First-principles data

hydroxylated α-cristobalite SiO2(101) (4.9 OH/nm², single silanols), etch step (*O)3SiH + HF(g) → (*O)3SiF + H2(g) (HF replacing H), 1.63 nm² cell / rev-vdW-DF2//r²SCAN+rVV10 (remark: not checked against measurements) / binding energy of the reactant to the surface (negative if bound) -0.64 eV / net energy change from isolated reactants to isolated products -1.31 eV / ΔE (separated reactants → adsorbed products) -1.38 eV / energy required to desorb the volatile reaction product 0.07 eV
H-covered Si(110) with one adatom bound to each topmost Si, etch step (*Si)(*SiH)2SiH + H2O(g) → (*SiH)2SiH(OH) + *SiH (H2O breaking the Si-Si back bond), 1.25 nm² cell / HSE06-D3(BJ)//r²SCAN+rVV10 with a CCSD(T) cluster correction (remark: not checked against measurements) / binding energy of the reactant to the surface (negative if bound) -0.12 eV / energy change on forming the product from the separated reactants -0.13 eV